Q: What does hybrid DFT (HSE06) give for Sr on Hf's site next to Zr on Hf's site in monoclinic HfO2 in P21/c (charge -1, spin 1/2, about C1 symmetry, nucleus: Hf with 7 O at 2.02 to 2.42 Å, 2.03 Å from the atom with the most spin) (remark: the isotropic part lacks core polarization)?
A: The isotropic hyperfine coupling constant of ¹⁷⁷Hf is -24.5 MHz and the ¹⁷⁷Hf anisotropic hyperfine parameter b (A∥ = a + 2b) is -0.90 MHz.